Computed values

compound; space group; case; functional; remark; result
baddeleyite-type HfO2; -; Ti_Hf–C_O pair, charge -1, spin 1/2, on the O site with 4 Hf at a mean 2.20 Å, about C1 symmetry, nucleus: Hf with 6 O at 2.03 to 2.28 Å and 1 C at 2.25 Å, 2.25 Å from the atom with the most spin; DD-PBE0 on HSE06 geometries; "hardly checked against measurements for such a metal; this charge is never the stable one; the isotropic part lacks core polarization"; "A_iso(¹⁷⁷Hf) 30.1 MHz; dipolar ¹⁷⁷Hf hyperfine coupling constant T (A∥ = a_iso + 2T) 4.44 MHz"
Si–H bond scission by HF(aq) in the SiH(SiH3)2–H cluster model of Si; -; extra explicit waters: 6, etchant: 1 M, mechanism: associative; LC-ωPBE-D3(BJ)/SMD//B3LYP-D4; this method missed its lab check; "ΔG(separated reactants → reactant complex) at 25 °C 27.9 kJ mol⁻¹; first transition-state Gibbs energy referenced to infinitely separated reactants (silicon–fluorine bond formation and 2 hydrogen transfers, 25 °C) 80.5 kJ mol⁻¹; Gibbs free energy change for forming the intermediate adduct from the separated reactants at 25 °C 75.9 kJ mol⁻¹; relative Gibbs energy of TS2 (Si-H cleavage and H transfer, 25 °C, separated reactants = 0) 87.0 kJ mol⁻¹; ΔG of the product complex vs. separated reactants (25 °C) -18.7 kJ mol⁻¹"
Ni at the Mo/TaN coincidence phase boundary, (110) plane of Mo against the N-terminated (0001) plane of WC-type TaN; -; one solute atom per 1.05 nm², with TaN strained 1.4% and -0.7% to fit a 15:14 surface-cell match at 0.4° rotation; r2SCAN; "not checked against measurements; an idealized interface, with no sites tried inside the TaN"; ΔE_seg for the most stable segregation site, bulk Mo substitutional reference (negative = attractive) -0.57 eV
near-interface V_O–F defect in an a-Al2O3/ML MoS2 stack; -; 1.5 Å from interface 1 on the amorphous Al2O3 side; HSE06+D3(BJ); "one site in one model; includes a wider rearrangement of the stack; a lower structure may be missing; not checked against measurements"; "binding energy (positive if bound) relative to interstitial F 5.2 Å into the amorphous Al2O3 (Fermi level at the VBM of monolayer MoS2) 1.13 eV; binding energy (positive if bound) relative to interstitial F 5.2 Å into the amorphous Al2O3 (Fermi level at mid-gap of monolayer MoS2) 1.13 eV; binding energy (positive if bound) relative to interstitial F 5.2 Å into the amorphous Al2O3 (Fermi level at the CBM of monolayer MoS2) 1.13 eV"
thermal ALD of CoAl on Al/Co-terminated CoAl(110) from CoCl2, then Al(CH3CH(CH2)CH3)3; -; doses: 10 Pa for 2 s then 100 Pa for 10 s, with 5 s purges; a mean-field microkinetic model on RPBE//rev-vdW-DF2 (worse than guessing on published processes); "this model missed its lab check; growth may be false or begin too cold, as the functionals may put it too far downhill; growth from the precursor alone may be false; no growth of CoAl"; "net Al gain per ALD cycle at a substrate temperature of 400 °C 0.00 atoms/nm²; net Co gain per ALD cycle at a substrate temperature of 400 °C 0.00 atoms/nm²"
rock-salt ZnO with 12.5% Sc substitution and 6.25% compensating cation vacancies (both per cation site); -; 0 GPa, Zn39Sc6O48 quasirandom supercell, single configuration; r2SCAN+rVV10; this method missed its lab check; total energy relative to the wurtzite structure 9.1 meV per formula unit
regular silicon-oxygen bond near the interface of amorphous Al2O3 on amorphous SiO2; -; 0.4 Å into the amorphous Al2O3 from interface 1, total charge 0, reaction: Si-O + H2 → Si-H + H-O; HSE06 + transition-state theory with a kT/h prefactor; "one path at one site in one model; more than one step, with one saddle converged; not checked against measurements"; "log10 kf (kf in s⁻¹, ZPE-corrected) at 125 °C -25.5; log10 kf (kf in s⁻¹, ZPE-corrected) at 400 °C -9.6; log10(k_reverse [s⁻¹]) at 125 °C, incl. ZPE -14.1; log10(k_reverse [s⁻¹]) at 400 °C, incl. ZPE -2.8"
amorphous Ga-Zn oxide (Ga:Zn = 5:1); -; "O atom (bonded to 3 Ga; 3.41 Å from the defect) at an O vacancy (charge +2; the missing O was bonded to 3 Ga; nearest metals Ga at 1.5 Å, Ga at 2.0 Å, Ga at 2.8 Å, Ga at 3.0 Å and Ga at 3.4 Å)"; HSE06 on r2SCAN geometries; "such values missed their lab check; a learned potential made the glass; the sign means little, as η is near 1"; ¹⁷O quadrupole coupling constant (C_Q) 4.01 MHz
GaAlSb2 (gallium aluminum antimonide); P-4m2; Gd_Ga, ordered phase of the alloy, optimal growth conditions for incorporation, chemical potentials of -2.44 eV (Gd) and -0.03 eV (Ga) relative to their elemental references; r2SCAN+rVV10 with HSE06 band edges; "the guest's 4f shell is frozen; not checked against measurements"; "defect formation energy at the valence band maximum (q = +2) 2.88 eV; defect formation energy at the valence band maximum (q = 0) 2.26 eV; defect formation energy at the valence band maximum (q = -1) 3.79 eV; defect formation energy at the valence band maximum (q = -2) 5.14 eV; defect formation enthalpy with the Fermi energy at midgap 2.26 eV"
vacant N site near the interface of SiO2 on both polar faces of GaN; -; 3.2 Å deep in GaN from interface 2, the N-polar (000-1) face of GaN in contact with SiO2, 4-fold Ga coordinated; TASK; "one site in one model; a metastable level in HSE06; not converged with the cell's size; the same calculation in HSE06 missed its lab check"; "+3/+2 CTL relative to the GaN VBM 0.47 eV; +2/+1 CTL relative to the GaN VBM 0.54 eV"
amorphous Al2O3 sandwiched between TiN(001) electrodes with 5.2 additional O atoms/nm²; -; "added Ti atom (bonded to 5 O at 1.85 to 2.01 Å and 1 N at 2.27 Å; 2.2 Å into the amorphous Al2O3 from the electrode's outer plane) at Ti on Al's site (2.2 Å into the amorphous Al2O3 from the electrode's outer plane) in a stack"; LAK ΔSCF on r2SCAN geometries; "atoms' shifts narrowly missed their lab check; one small model of the interface; the stack has a lower, rebuilt form; a final state screened by an electron from the metal, up to 1 eV under the poorly screened one"; "Fermi-level-referenced Ti 2p3/2 binding energy (calibrated with one measured line) 456.74 eV; Ti 2p BE shift vs. the mean BE inside the defect-free electrode 1.82 eV"
bare Ru(0001); -; Ru atom (bonded to H and 6 C, and to 3 Ru of the surface) of intact adsorbed RuCp2, coverage 0.99 per nm²; RPBE ΔSCF on r2SCAN+rVV10 geometries; "its lab check passed, but had no case like this; partly dissociated, with a bond stretched by over 18%; less sure for a transition metal in a compound"; "Ru 3d5/2 BE (vs. EF, one-point calibration to experiment) 279.88 eV; Ru 3d5/2 binding energy shift relative to the substrate peak -0.12 eV"
HfSiO4; I41/amd; Mn on Hf's site, net spin 5 μB at charge +2 and 4 μB at charge +1; DD-r2SCAN; "the spin is unsure; from an extrapolated curve; such values missed their lab check"; Franck–Condon shift dFC in charge state +2, from the geometry of charge state +1 1.55 eV
am-InGaZnO4; -; "O atom (bonded to 2 In and 1 Ga; 3.38 Å from the defect) at an O vacancy with one H 2.2 Å away (charge -1; as H on metal; the missing O was bonded to 1 In, 1 Ga and 1 Zn; the metals nearest to the vacant site are In at 1.6 Å, Ga at 1.7 Å, Zn at 2.5 Å, Zn at 2.7 Å and Ga at 3.7 Å)"; r2SCAN; "not checked against measurements; a learned potential made the glass; metals trap two of the electrons, and in HSE06 such forms are almost never as stable as charge +1; without the cell's charged background, about 0.2 eV higher per unit of positive charge; with the core hole its sign may differ"; "initial-state O 1s core-level binding energy shift relative to the O average in the defect-free film -0.05 eV; defect-induced initial-state shift in the O 1s binding energy of the same atom -0.31 eV"
C on O's site with added H near the interface of amorphous SiO2 on β-Ga2O3(-201); -; 3.2 Å into the β-Ga2O3 from interface 1; r2SCAN; "one site in one model; includes a wider rearrangement of the stack; an unsure charge correction; not checked against measurements"; binding energy with respect to atomic H (positive = exothermic binding), q = +4 → +4 0.89 eV
HfZrO4 (hafnium zirconium oxide); Pc; Sc_Hf, polar orthorhombic phase, Hf and Zr in alternate (001) planes, charge +1, spin 1, about C1 symmetry, nucleus: Sc with 7 O at 2.08 to 2.25 Å, part of the defect, 2.15 Å from the atom with the most spin; HSE06; a lower, rearranged state exists; "spin-up minus spin-down electron count in the atom's Voronoi cell -0.019 electrons; PAW-sphere s spin population of the atom -0.003 electrons; site-projected net spin of p character (PAW sphere) -0.004 electrons; d-projected spin magnetization within the atom's PAW sphere -0.019 electrons"
H-passivated Si0.5Ge0.5(100)-2×1 (one H on every dimer atom) after an uptake of 3.3 HF/nm²; -; recoil ejection of GeHSiF3 from the surface, single 6.279 eV recoil event, entire GeHSiF3 fragment knocked perpendicularly away from the surface, initially held by 2 Ge–Ge bonds with its Ge atom 3.13 Å lower than the highest atom, lateral cell area 1.22 nm², 0 K; r2SCAN molecular dynamics; -; sphere-integrated magnetic moment on the GeHSiF3 fragment after 316.3 fs 0.00 Bohr magnetons
Mg3CdTe4 (magnesium cadmium telluride); P-43m; Si_Mg, ordered phase of the alloy, optimal growth conditions for incorporation, chemical potentials of 0 eV (Si) and -1.9 eV (Mg) relative to their elemental references; r2SCAN+rVV10 with HSE06 band edges; not checked against measurements; "defect formation energy at the valence band maximum (q = +2) -0.92 eV; defect formation energy at the valence band maximum (q = +1) 0.29 eV; defect formation energy at the valence band maximum (q = 0) 1.83 eV; defect formation energy at the valence band maximum (q = -1) 4.55 eV; defect formation energy at the valence band maximum (q = -2) 7.41 eV; defect formation enthalpy with the Fermi energy at midgap 1.66 eV"
amorphous In-Ga-Zn-O (In:Ga:Zn = 1:2:1); -; "metal with the most spin at an O vacancy holding one H (charge 0; with one electron trapped on metals)"; HSE06 on r2SCAN geometries; "not checked against measurements; a learned potential made the glass; this method's Ga and In couplings were 30 to 70% too small in two measured radicals; the isotropic part lacks core polarization; such forms are almost never the stable ones; some sites may ionize in a larger cell; some sites have a separate and much higher structure than the next lower charge's"; "mean isotropic hyperfine constant a_iso for ⁶⁹Ga over 11 sites where that is Ga 2340 MHz; lowest ⁶⁹Ga Fermi-contact hyperfine coupling across 11 sites where that is Ga 1061 MHz; A_iso(⁶⁹Ga), maximum over 11 sites where that is Ga 4143 MHz; 1σ scatter of the ⁶⁹Ga Fermi contact term A_iso across 11 sites where that is Ga 1066 MHz; isotropic ⁶⁹Ga hyperfine coupling (mean over the 7 sites where it's bonded to 3 O) 2122 MHz; isotropic ⁶⁹Ga hyperfine coupling (mean over the 3 sites where it's bonded to 3 O and 1 H) 2531 MHz"
Zn_Si close to the interface of the a-SiO2/a-InGaZnO4 heterostructure, model no. 2; -; at a depth of 1.6 Å in amorphous SiO2 from interface 2, 4-fold coordinated by O; HSE06; "one site in one model; this method missed its lab check"; a_iso (17O, atom with the most spin, q = +1) -49.6 MHz
AlI dissociation step on Al-terminated Ni2Al3(10-11) (AlI(a) → Al(a) + I(a)); -; -; rev-vdW-DF2; this method puts whole depositions too far uphill; ΔE_rxn (species adsorbed separately) -0.48 eV
α-Al2O3; R-3c; Ge_Al–F_O pair, charge +1, spin 1/2, about C1 symmetry, nucleus: O with 3 Al at 1.86 to 1.98 Å and 1 Ge at 2.09 Å, 2.09 Å from the atom with the most spin; r2SCAN on HSE06 geometries; "this charge is never the stable one; in a test radical the isotropic part was over 25% off the all-electron value"; "¹⁷O Fermi contact term -59.2 MHz; A_dip(¹⁷O) (A∥ = A_iso + 2A_dip) -13.7 MHz"
adsorbed CC(O)CC(CF2)O → adsorbed CCCC(CF2)O + adsorbed O on η2-CuAl(001) with Al/Cu termination, lattice axes labelled so that b < c < a; -; -; harmonic transition-state theory on r2SCAN+rVV10//rev-vdW-DF2; "the same calculation in rev-vdW-DF2 missed its lab check on barriers; the surface itself rearranges"; "lg(k_fwd/s⁻¹) at 200 °C 0.4; lg(k_fwd/s⁻¹) at 300 °C 2.7; lg(k_fwd/s⁻¹) at 400 °C 4.3; log10 of the reverse rate coefficient in s⁻¹ per surface site at 300 °C, for unit coverages of the reacting species -5.4"
beta-Si3N4; -; Ti_Si–C_Si pair, charge -1, spin 1/2, about Cs symmetry, nucleus: Ti with 5 N at 1.93 to 2.42 Å, part of the defect and with the most spin; DD-PBE0 on HSE06 geometries; -; spin-up minus spin-down electron count in the atom's Voronoi cell 0.869 electrons
gaseous SiEtCl; -; name: chloro(ethyl)silicon; G0W0@ωB97X-D3(BJ)//ωB97X-D3(BJ); -; "binding energy of occupied level 1 counted down from the HOMO, degenerate levels counted once 8.9 eV; binding energy of occupied level 2 counted down from the HOMO, degenerate levels counted once 11.7 eV; binding energy of occupied level 3 counted down from the HOMO, degenerate levels counted once 12.2 eV; binding energy of occupied level 4 counted down from the HOMO, degenerate levels counted once 13.1 eV; binding energy of occupied level 5 counted down from the HOMO, degenerate levels counted once 13.6 eV; binding energy of occupied level 6 counted down from the HOMO, degenerate levels counted once 14.9 eV"
amorphous In-Ga-Zn oxide (In:Ga:Zn = 2:3:1); -; Zn atom (bonded to 5 O at 1.94 to 2.42 Å), defect-free, quenched sample 3; r2SCAN with semicore states; "such values missed their lab check; a learned potential made the glass"; ⁶⁷Zn quadrupolar coupling constant C_Q 20.1 MHz
OH-terminated m-ZrO2(-111) (4.5 bridging OH nm⁻²); -; "Al atom (in CH3AlCl; bonded to C and Cl, and to 2 O of the surface) of the adsorbed product of the step O-H* + AlMe2Cl → O-AlMeCl* + CH4, surface coverage 0.75 nm⁻²"; HSE06 ΔSCF on r2SCAN+rVV10 geometries; "its lab check passed, but had no case like this; its calibration, in a metal, may not carry over; the product may have lower forms"; Al 2p3/2 BE (vs. E_vac of the adsorbate-free surface, one-point calibration to experiment) 77.99 eV
hydroxylated (101) face of α-cristobalite SiO2 with 4.9 OH nm⁻² present as single silanols; -; "band of the rock of CH3 bonded to C (mixed with the C-C stretch of CH3 bonded to C; the 3rd highest in wavenumber of 5 such; 6 modes per cell) at the reacting site after the step O-H* + Hf(OiPr)4 → O-Hf(OiPr)3* + iPrOH, slab model with a cell area of 1.6 nm²"; PBEsol; "such values missed their lab check in r2SCAN+rVV10; another conformer than in r2SCAN+rVV10; the product may have lower forms"; harmonic freq. (intensity-weighted avg.) 894 1/cm
beta-Ga2O3; C2/m; C on O's site next to Ti on Ga's site, charge 0, spin 1/2, on the Ga site with 6 O at a mean 2.00 Å and the O site with 3 Ga at a mean 1.87 Å, about Cs symmetry, nucleus: O with 3 Ga at 1.84 to 1.95 Å, 2.68 Å from the atom with the most spin; HSE06; this charge is never the stable one; "smallest-magnitude principal value of the ¹⁷O hyperfine tensor -19.3 MHz; oxygen-17 hyperfine interaction tensor eigenvalue with the middle absolute value -19.4 MHz; largest-magnitude principal value of the ¹⁷O hyperfine tensor -41.8 MHz; A_iso^core(¹⁷O) 5.90 MHz"
a-In-Zn-O (cation ratio In:Zn = 1:3); -; O atom (neighbours Zn at 1.90 Å (which has 4 O), Zn at 1.98 Å (4 O), Zn at 2.04 Å (4 O), Zn at 2.05 Å (5 O)), sample 5, generated by quenching, no defect introduced, smeared by 1 eV, energy axis anchored to the peak position measured for ZnO; r2SCAN with half a core hole; "such values missed their lab check; a learned potential made the glass"; "X-ray absorption onset E_onset at the O K edge (0.25 Mb criterion) 531.82 eV; center of gravity of the O K-edge absorption from 528 to 548 eV 538.91 eV; O K-edge NEXAFS peak position (1st of 3) 536.5 eV; hν at the 2nd of 3 O K-edge absorption maxima 539.9 eV; O K-edge absorption peak energy (3rd of 3 peaks) 546.6 eV"
N–O bond cleavage in adsorbed NO on Rh(100), leaving N* and O*; -; -; r2SCAN+rVV10//rev-vdW-DF2; the same calculation in rev-vdW-DF2 missed its lab check; energy barrier for the surface reaction from the adsorbed initial state 0.45 eV
clean rutile SnO2(110); -; ordered monolayer of the carboxylic acid C5H10O2 (R-COOH → RCOO* + H*, R = butyl, H* on a surface anion); optB88-vdW on rev-vdW-DF2 geometries; "this kind of calculation missed its lab check; sensitive to the slab's thickness; at one density or more, not every molecule is bonded to the surface; at one density or more, protons moved, so the layer isn't quite the equation's product"; packing density with the lowest energy per molecule among 2.33, 3.11 and 4.66 2.33 molecules/nm²